DFT results

Sn2Ge3 (C2/m), Sb substituting for Ge (site 2 of 3), 1 in 18 by AM05 (remark: doubtful: it includes the strain energy of another functional's geometry) => energy of substitution 0.33 eV
CaB2GeO6 (No. 148), substitutional Pb on the Ge site (Pb(Ge)), site fraction 1/4 by PBEsol => energy of substitution 3.07 eV
Pt7ZrGe2 (No. 69), substitutional Fe on the Pt site (Fe(Pt)) (10-fold site), site fraction 1/21 by PBEsol => energy of substitution 1.01 eV
AlCo2Si2 (No. 164), substitutional Pt on the Al site (Pt(Al)), site fraction 1/6 by r2SCAN+rVV10 (remark: doubtful: it includes the strain energy of another functional's geometry) => energy of substitution 1.77 eV
PdIn (Pm-3m), Mg substituting for In, 1 in 16 by MACE-MPA-0 (machine-learned potential) => energy of substitution -0.75 eV
Ta3B4 (Immm), Sn substituting for Ta (7-fold site), 1 in 15 by PET-OMAD-S (machine-learned potential) => energy of substitution 5.09 eV
La3GdO (No. 65), substitutional Y on the Gd site (Y(Gd)), site fraction 1/6 by r2SCAN => energy of substitution 0.01 eV
Al6Cu2Ru (No. 164), substitutional Ag on the Cu site (Ag(Cu)), site fraction 1/8 by PBEsol => energy of substitution 0.39 eV
Ca2Ga2O5 (Ima2), P substituting for O (6-fold site), 1 in 20 by HSE06 => energy of substitution 6.91 eV
Ti2WAl (Fm-3m), Zr substituting for Ti, 1 in 16 by TM (remark: doubtful: it includes the strain energy of another functional's geometry) => energy of substitution 0.49 eV
SnAu5 (No. 155), substitutional vanadium on the Sn site, site fraction 1/4 by r2SCAN (remark: doubtful) => energy of substitution 0.01 eV
Nb5Ba2O9 (No. 123), substitutional N on the O site (N(O)) (site 4 of 4), site fraction 1/18 by HSE06 (remark: doubtful: it includes the strain energy of another functional's geometry) => energy of substitution 2.53 eV
ordered In0.125Ga0.875Te0.375Se0.625 (No. 156), substitutional Cd on the Ga site (Cd(Ga)) (site 3 of 7), site fraction 1/21 by r2SCAN+D3(BJ)-ATM (remark: doubtful: it includes the strain energy of another functional's geometry) => energy of substitution 1.13 eV
PtBr2I2 (No. 12), substitutional Te on the Br site (Te(Br)), site fraction 1/10 by r2SCAN+rVV10 => energy of substitution 1.41 eV
monoclinic strontium orthosilicate, substitutional Rb on the Sr site (Rb(Sr)) (8-fold site), site fraction 1/8 by r2SCAN+D3(BJ) => energy of substitution 5.66 eV
Sn3Rh5 (No. 65), substitutional Sb on the Sn site (Sb(Sn)) (8-fold site), site fraction 1/12 by r2SCAN => energy of substitution 0.10 eV